monoclinic Cs3AlGe2O7 (C2/c, monoclinic) / r²SCAN / shear modulus: 13.8 GPa / Young's modulus: 36.4 GPa / Poisson ratio: 0.32 / density: 4.42 g/cm³ / hydrostatic bulk modulus: 32.7 GPa / universal anisotropy index: 1.6
BaCu2AlS4 (I222) / r²SCAN / volume: 22.2 Å³/atom
monoclinic AgSeCl (C2/m, monoclinic) / r2SCAN+rVV10 / formation energy: -0.38 eV/atom
SrRhAl4 (Pmma) / r²SCAN / electrons per atom (filled shells, Rh 4d): 8.5 / band centre from the Fermi level (filled shells, Rh 4d): -3.22 eV / electrons per atom (filled shells, Al 3p): 2.3 / band centre from the Fermi level (filled shells, Al 3p): -2.98 eV
tetragonal Rb2MnSnS4 (I-4, tetragonal) / HSE / calculated least direct gap: 2.83 eV / calculated band gap with spin-orbit coupling: 2.83 eV
Ca2YMg (P4mm) / r²SCAN / plasma frequency: 1.86 eV / rms Fermi velocity: 2.33 ×10⁵ m/s / resistivity times mean free path: 36.4 ×10⁻¹⁶ Ω m² / lowest plasma frequency: 1.81 eV / highest plasma frequency: 1.88 eV / resistivity times mean free path along best axis: 33.9 ×10⁻¹⁶ Ω m²
rhombohedral W6Mn7 (R-3m, rhombohedral) / r²SCAN / electrons per atom (filled shells, W 5d): 5.0 / band centre from the Fermi level (filled shells, W 5d): -2.70 eV / electrons per atom (filled shells, Mn 3d): 5.7 / band centre from the Fermi level (filled shells, Mn 3d): -2.69 eV
tetragonal K2ReOBr5 (I4mm, tetragonal) / r2SCAN+rVV10 shifted to the HSE06 gap / calculated onset above band gap: 0.42 eV / onset of direct absorption at 10 per μm: 3.32 eV / direct absorption at 589 nm: 0.00 per μm / efficiency of an ideal solar cell 0.5 μm thick by direct absorption: 6.7 %
triclinic AgPb(BF4)F2 (P1, triclinic) / r2SCAN shifted to the HSE06 gap+SOC / onset of direct absorption at 1 per μm: 4.76 eV / calculated onset above band gap: 0.08 eV / onset of direct absorption at 10 per μm: 5.78 eV / direct absorption at 589 nm: 0.00 per μm / efficiency of an ideal solar cell 0.5 μm thick by direct absorption: 0.0 %
orthorhombic MoPt3Si4 (Pnma, orthorhombic) / r²SCAN / interband ε2 (3 eV): 16 / interband ε2 (5 eV): 14
monoclinic CdIn2I2Cl2 (C2/m, monoclinic) / r2SCAN+rVV10 / formation energy: -0.87 eV/atom
monoclinic Cs3Cu5O4 (P21/c, monoclinic) / r²SCAN / electrons per atom (filled shells, Cs 5p): 5.9 / band centre from the valence band top (filled shells, Cs 5p): -8.78 eV / electrons per atom (filled shells, Cu 3d): 9.6 / band centre from the valence band top (filled shells, Cu 3d): -1.86 eV / electrons per atom (filled shells, O 2p): 5.2 / band centre from the valence band top (filled shells, O 2p): -3.92 eV